First-principles data

Compound; Space group; Method; Remark; ΔEf [eV/atom]; experiment
orthorhombic ZnGeN2; -; GGA-PBEsol; -; -0.3; -
WMoC; I-4m2; r²SCAN; doubtful: it includes the strain energy of another functional's geometry; -0.1; -
rhombohedral GeSe; -; r²SCAN; doubtful: it includes the strain energy of another functional's geometry; -0.2; GeSe (Pnma): formation enthalpy -50.3 kJ/mol (298.15 K, fluorine combustion calorimetry)
Sn4PbGeTe6; #12; GGA-PBEsol; doubtful: it includes the strain energy of another functional's geometry; -0.2; -
AlGa2N3; #44; PBE+D3(BJ); doubtful: it includes the strain energy of another functional's geometry; -0.9; -
Co4Cu3Ag; P-6m2; optB86b-vdW; doubtful: it includes the strain energy of another functional's geometry; 0.3; -
HfTi3O8; C2/m; GGA-PBEsol; -; -3.2; -
YInGe2O7; #5; LDA; -; -2.4; -